Computed values

transition state for diffusion of H into the Ni-terminated δ-Ni2Si(100) surface, axes b < a < c, the most weakly bound atom of an adsorbed layer of 9.6 H atoms/nm² (5 per cell), with the others left on the surface, between its most stable site on the surface and that up to 2.15 Å deep by rev-vdW-DF2 => signed vertical distance of H above the clean slab's top atoms -0.75 Å, distance between H and the closest Ni atom 1.54 Å, distance between H and the closest Si atom 1.82 Å, d(H–H) to the nearest other atom of the adlayer 2.37 Å, partial charge on H from Bader analysis -0.28 e
atomic H adsorbate on the Mo(111) slab, the most weakly bound atom of an adsorbed layer of 9.7 H atoms/nm² (5 per cell), with the others left on the surface, most stable site by rev-vdW-DF2 => signed vertical distance of H above the clean slab's top atoms 0.34 Å, distance between H and the closest Mo atom 1.90 Å, d(H–H) to the nearest other atom of the adlayer 2.56 Å, partial charge on H from Bader analysis -0.41 e
atomic H on the Ru(10-11) surface, the most weakly bound atom of an adsorbed layer of 10.6 H atoms/nm² (7 per cell), with the others left on the surface, most stable site by rev-vdW-DF2 => signed vertical distance of H above the clean slab's top atoms 0.94 Å, distance between H and the closest Ru atom 1.88 Å, d(H–H) to the nearest other atom of the adlayer 2.74 Å, partial charge on H from Bader analysis -0.21 e